Simulation summary

Task: estimate the HSE06 result for a Gd-on-Be substitution (Gd_Be) in α-BeO (each chemical potential set to the energy per atom of the pure element) (remark: the guest's 4f shell is frozen; not checked against measurements).
Answer: formation energy ΔEf with the Fermi level at the center of the bandgap 4.46 eV, most stable charge state with the Fermi level at midgap 1 e, energy of formation for net charge +1 with the electron chemical potential at the VBM -0.33 eV, energy of formation for net charge 0 with the electron chemical potential at the VBM 7.27 eV, energy of formation for net charge -1 with the electron chemical potential at the VBM 15.43 eV and energy of formation for net charge -2 with the electron chemical potential at the VBM 23.92 eV

Q: What does r2SCAN give for the complex formed by a N-on-O substitution and a Sn-on-Hf substitution (N_O–Sn_Hf) in monoclinic HfO2 (most stable geometry for each charge state) (remark: not checked against measurements)?
A: The relaxation volume ΔV_rel of the +2 charge state, Fermi energy at the valence band edge is 2.6 Å^3 and the defect relaxation volume in charge state +2 at EF = E_CBM is 4.4 Å^3.

Task: estimate the PBEsol on HSE06 geometries result for the complex formed by a substitutional Ga dopant and interstitial Cr (Ga_Si–Cr_i) in diamond cubic Si (charge +1, spin 2, about Cs symmetry, nucleus: Si with 4 Si at 2.33 to 2.36 Å, 4.88 Å from the atom with the most spin).
Answer: net spin within the atom's Voronoi cell 0.029 electrons

Q: What does PBEsol ΔSCF on r2SCAN+rVV10 geometries give for an O atom (bonded to N and Si of the surface) of reacted atomic O (turned into H2NO (with NH2 from the slab, on Si)) on α-cristobalite SiO2(101) with 4.9 NH2 per nm² (coverage 0.61 per nm²) (remark: not checked against measurements; one of several forms of this termination; the surface is metastable, as it has a lower form; other products may be lower)?
A: The O 1s binding energy shift relative to O bonded to 2 H in gas-phase H2O is -2.67 eV.

Task: estimate the PBEsol result for Cl lattice diffusion in face-centred cubic Ir (remark: the same calculation in r2SCAN missed its lab check).
Answer: relative energy of substitutional Cl, referenced to the most stable Cl state there 0.00 eV and ΔE(Cl_Ir–V_Ir) vs. the lowest-energy Cl configuration there 0.20 eV

Task: estimate the PBEsol result for W self-diffusion along the coincidence interface of W(001) with TiN(001) (8:9 supercell match, relative rotation 45°, with the strain (-0.2% and -0.2%) applied to TiN) (remark: the same calculation in r2SCAN missed its lab check; an idealized interface; may depend on the cell's width).
Answer: Em of the W self-interstitial along [010] 2.82 eV and Em of the W self-interstitial along [-100] 2.82 eV

Task: estimate the r2SCAN molecular dynamics result for one impact of a neutral 15 eV Ar atom on rearranged amorphous Si3N4 with F and NH (impinging normally, impact parameters 1.77 Å (H, 0.7 Å above the top) and 1.30 Å (N, at the top), slab 0 K, depth below the host's uppermost atom, negative if above) (remark: one trajectory, not a mean; a learned potential made the glass).
Answer: projectile nearest-neighbour distance after 55.3 fs 2.28 Å, projectile nearest-neighbour distance after 76.3 fs 2.25 Å, projectile nearest-neighbour distance after 118.3 fs 2.24 Å, projectile nearest-neighbour distance after 137.8 fs 2.17 Å, projectile nearest-neighbour distance after 157.3 fs 2.60 Å and projectile nearest-neighbour distance after 196.3 fs 3.55 Å

Task: estimate the RPBE//r2SCAN+rVV10 result for the reaction SiH3CH3(g) → SiH2CH3* + H* (dissociative adsorption) at two neighbouring top atoms (bare Si and bare Si) on otherwise H-covered 4H-SiC(0001) (0.98 nm² cell) (remark: not checked against measurements; its electronic state is in doubt).
Answer: reaction energy relative to the separated reactants -2.19 eV

Task: estimate the HISS result for O vacancy with added N near the amorphous HfO2/amorphous InGa3Zn2O8 interface (depth in a-HfO2 = 2.0 Å, relative to interface 1) (remark: one site in one model; includes a wider rearrangement of the stack; a lower state of another sort isn't counted; a lower structure may be missing; the defect moves or rebonds away from this site; not checked against measurements).
Answer: dissociation energy for release of a free N atom, EF = E_VBM of a-InGa3Zn2O8 10.84 eV and binding energy Eb referenced to an isolated N atom, positive for a bound state, for the Fermi level at the middle of the amorphous InGa3Zn2O8 band gap 5.12 eV

Q: What does optB88-vdW//rev-vdW-DF2 give for cleavage of adsorbed cyclo[CH(SiI3)CHCHCHCH] into adsorbed cyclopentadienyl and adsorbed SiI3 on the Si-terminated Mo5Si3(110) surface (remark: the same calculation in rev-vdW-DF2 missed its lab check; the barrier may be far too high, as the path may not begin at the reactant's lowest pose; DFT didn't follow the whole path)?
A: The activation barrier relative to the adsorbed reactant is 0.79 eV and the apparent activation energy relative to the gas-phase reactant is -1.11 eV.

Q: What does ωB97M-V/C-PCM//B3LYP-D4 with no outer waters and a literature proton hydration energy give for the aqueous equilibrium [Ru(C2H8N2)2(H2O)2]³⁺ ⇌ [Ru(C2H8N2)2(OH)(H2O)]²⁺ + H⁺ (ligand, in any protonation state: ethylenediamine) (remark: the same calculation in ωB97M-V/SMD missed its lab check)?
A: The negative base-10 logarithm of the acid dissociation constant at 25 °C is -6.3.

Q: What does r2SCAN+rVV10//rev-vdW-DF2 give for the reaction Mo(acac)3* → Mo(acac)2* + acac* on Mo(110) predosed with 4.6 CH3 per nm² (1.75 nm² cell, acac: acetylacetonate) (remark: the same calculation in rev-vdW-DF2 missed its lab check on clean surfaces' barriers)?
A: The activation barrier relative to the adsorbed reactant is 1.56 eV.

Task: estimate the r2SCAN result for O_i point defect near the interface of a-Al2O3 on a-InGa3Zn2O8 (5.8 Å into the amorphous InGa3Zn2O8 from interface 1, bonded to 1 O at charge +2, bonded to 1 Ga + 2 In + 1 Zn at charge -2, Fermi level at the VBM of amorphous InGa3Zn2O8, against O2 molecules) (remark: one site in one model; not checked against measurements).
Answer: E_f (q = +2) 0.35 eV and E_f (q = +1) 0.53 eV

Q: What does PBEsol give for the fcc Al Σ3(111)[1-10] symmetric tilt GB (coherent twin) with Cu solute (segregant areal density 1.21 nm^-2) (remark: the same calculation in r2SCAN missed its lab check; the solute's site lies off the boundary plane)?
A: The ΔE_seg of the lowest-energy segregation site vs. the most stable bulk Al site (negative = favourable) is 0.01 eV.

Q: What does HSE06 give for the complex formed by a Zr-on-Al substitution and interstitial H (Zr_Al–H_i) in sapphire (Al2O3) (charge -2, spin 1, about C3 symmetry, nucleus: Al with 6 O at 1.84 to 1.98 Å, 4.77 Å from the atom with the most spin, mean of 3 alike) (remark: the isotropic part lacks core polarization)?
A: The smallest-magnitude principal component of A(²⁷Al) is 4.41 MHz, the ²⁷Al principal hyperfine constant Aii (middle in magnitude) is 4.58 MHz and the aluminum-27 A-tensor principal value with the largest magnitude is 5.33 MHz.

Task: estimate the HSE06 result for the complex formed by a B-on-In substitution and interstitial H (B_In–H_i) in zinc-blende InP (charge 0, spin 1/2, about C3v symmetry, nucleus: P with 1 H at 1.94 Å and 3 In at 2.54 Å, with the most spin) (remark: this charge is never the stable one; the isotropic part lacks core polarization).
Answer: eigenvalue of A(³¹P) closest to zero 255 MHz, median-magnitude eigenvalue of A(³¹P) 255 MHz and ³¹P principal hyperfine coupling constant (largest in magnitude) 848 MHz

Task: estimate the PBE0-D3(BJ)//ωB97X-D3(BJ) result for the gas-phase protolysis WBr3I2 + HI → WBr2I3 + HBr (remark: the same calculation in ωB97M-V missed its lab check on activation energies; the saddle lies below the separated products; strong spin-orbit coupling is left out).
Answer: activation enthalpy at 298 K relative to the separated reactants on the doublet surface 2.0 kJ/mol

Task: estimate the PBEsol result for a single Fe adatom on bare GaN(10-10) (remark: the same calculation in r2SCAN+rVV10 missed its lab check on barriers; the adatom is metastable, as it's lower once it enters or rearranges the surface).
Answer: hopping diffusion barrier E_hop along the lowest-barrier direction 0.269 eV and adatom migration barrier for hopping in the second most favorable direction 1.360 eV